At the DFT-r2SCAN level, GaAs (F-43m) with P on 6.25% of the As sites (1.4×10²¹ cm⁻³) (periodic array of neutral dopants, at the undoped r2SCAN lattice, site symmetry -43m) (remark: not checked against measurements) shows a mean nearest-neighbour distance of phosphorus of 2.392 Å, an off-centre displacement of phosphorus of 0.00 Å and a ⟨dNN⟩ of the replaced atom in the pure host of 2.454 Å.